{"formula": "a regular Si-Si bond with added H and NH2 near the interface of nitrided SiO2 on Si(001)", "case": "1.2 Å into the Si from interface 1", "xc": "r²SCAN", "remark": "one site in one model; a lower structure may be missing; not checked against measurements", "energy of the passivation reaction with H₂ and N₂ molecules as atom reservoirs, Fermi level at the mid-gap of Si, exothermic < 0 [eV]": -0.98, "passivation reaction energy (negative if exothermic) from NH3 (Fermi level at mid-gap of Si) [eV]": 0.01}